{"formula": "TaMnPd14", "sg": "P4/mmm", "xc": "r²SCAN", "net magnetic moment [μB/atom]": 0.32}
{"formula": "triclinic Ga2CuGeO6", "sg": "P1", "xc": "r²SCAN", "net magnetic moment [μB/atom]": 0.10}
{"formula": "orthorhombic Ga5Ni6Mn", "sg": "Cmmm", "xc": "r²SCAN", "net magnetic moment [μB/atom]": 0.00}
{"formula": "orthorhombic Fe5Sr5O14", "sg": "Pmmm", "xc": "r2SCAN+U", "net magnetic moment [μB/atom]": 0.15}
{"formula": "Mg30FeSnO32", "sg": "P4/mmm", "xc": "r2SCAN+U", "net magnetic moment [μB/atom]": 0.00}
{"formula": "rhombohedral V2TlKBr8", "sg": "R-3", "xc": "r2SCAN+U+rVV10", "net magnetic moment [μB/atom]": 0.00}
{"formula": "MnTiVS4", "sg": "Cm", "xc": "r²SCAN", "net magnetic moment [μB/atom]": 0.00}
{"formula": "trigonal MoTiTe3F", "sg": "P3m1", "xc": "r2SCAN+rVV10", "net magnetic moment [μB/atom]": 0.17}
{"formula": "monoclinic MnCd2NaBr8", "sg": "P2/m", "xc": "r2SCAN+U+rVV10", "net magnetic moment [μB/atom]": 0.00}
{"formula": "CrVW2O8", "sg": "Cmmm", "xc": "r2SCAN+U", "net magnetic moment [μB/atom]": 0.58}
{"formula": "orthorhombic In2Rh3Mn", "sg": "Cmmm", "xc": "r²SCAN", "net magnetic moment [μB/atom]": 0.79}
{"formula": "CsCrPuCl6", "sg": "C2", "xc": "r2SCAN+U+rVV10", "net magnetic moment [μB/atom]": 0.00}